We ran PET-OMat-S (machine-learned potential) on TaSiC₂ [P3m1] and found that its wavenumber of the lowest-lying optical phonon at the Brillouin zone centre (negative if imaginary) is 132.6 1/cm.
When MoSeTe [P3̄m1] is calculated with r²SCAN, the theoretical Eg is 0.44 eV.
We ran PW91 on WMo [Cmmm] (-1.5% (010) biaxial strain) (remark: doubtful) and found that its E_strain is 10.78 meV per atom.
We ran r2SCAN+rVV10 on GeSSe [P3m1] and found that its conduction-band effective mass is 0.39 m0.
We ran SevenNet-l3i5 (machine-learned potential) on ScTaS₂ [P3̄m1] (+4.5% (112̄0) biaxial strain) and found that its volume is 17.4 A^3/atom.
We ran GGA-PBE on FeB-type titanium monosilicide [Pnma] (uniaxially strained by +1% along [100]) and found that its density of electronic states g(E) within roughly 0.2 eV on either side of the Fermi level is 0.321 states/eV per atom, its E_strain is 0.783 meV per atom and its tension-positive uniaxial stress is 1.653 GPa.
We ran PW91 on rutile molybdenum dioxide [P4₂/mnm] and found that its magnetic moment per atom is 0.64 μ_B/atom.
When LuNaSSe [I4₁md] (uniaxially strained by +1% along [110]) is calculated with GGA-PBE, the lattice parameter a is 5.629 angstrom, the cell parameter along the c axis is 11.69 angstrom, the mass per unit volume is 5.542 g/cm³, the nearest-neighbor distance averaged over all atoms is 2.732 angstrom, the minimum first-shell distance around S is 2.654 angstrom and the longest S bond length in the first coordination shell is 2.998 angstrom.